Simulation summary

Crystal  Symmetry  System  Functional  Result
Al3 Au4 La2 Si1  P-4m2  Pt(Au) (site 1 of 3), 1 in 16  HLE17  density of states within about 0.4 eV of the Fermi level 0.972 states/eV per atom
antimony thiophosphate (SbPS4)  C2221  -  HSE06  calculated band gap 2.7 eV
TiCr2MnO8  Cm  -  r2SCAN+rVV10  largest spin moment on one atom 2.527 μB; energy of mixing from Cr3MnO8 and Ti3MnO8 in the Cm structure -1.807 meV/atom
Bi2 Co1 Sc4 Zr2  Amm2  -  HSE06  density of states within about 0.4 eV of the Fermi level 0.617 states/eV per atom